{"formula": "CdCl₂Cs₂F₂", "sg": "I4/mmm", "xc": "PBE+D3(BJ)", "bulk elastic modulus [GPa]": 27}
{"formula": "BiBr₆Sb", "sg": "C2", "xc": "DFT (LDA)", "bulk elastic modulus [GPa]": 16}
{"formula": "CdSe₂Zn", "sg": "P4̄m2", "xc": "MACE-MPA-0+D3(BJ) (machine-learned potential)", "bulk elastic modulus [GPa]": 25}
{"formula": "CaSi₄", "sg": "Fmmm", "xc": "MACE-MPA-0 (machine-learned potential)", "remark": "doubtful", "bulk elastic modulus [GPa]": 73}
{"formula": "GeN₄SiSn", "sg": "P2₁/m", "xc": "PET-OMat-S (machine-learned potential)", "bulk elastic modulus [GPa]": 165}
{"formula": "IrPd3", "sg": "Pm-3m", "xc": "MACE-MPA-0 (machine-learned potential)", "bulk elastic modulus [GPa]": 203}
{"formula": "AsCa₁₂N₄P₃", "sg": "Pm", "xc": "PET-MAD-S 1.6 (machine-learned potential)", "bulk elastic modulus [GPa]": 64}
{"formula": "CdCu₂O₄Sn", "sg": "C2/m", "xc": "DFT-PBEsol", "bulk elastic modulus [GPa]": 120}